Calculated properties

[r2SCAN+U shifted to the HSE06 gap] FeAuF6 in R-3: photon energy at which the direct absorption coefficient reaches 1 μm⁻¹ = 3.76 eV, computed energy difference ΔE (absorption onset minus band gap) = 1.08 eV, photon energy at which the direct absorption coefficient reaches 10 μm⁻¹ = 3.99 eV, absorption coefficient at 589 nm from direct transitions = 0.00 per μm, ideal PCE at 0.5 μm absorber thickness (direct transitions only) = 0.3 %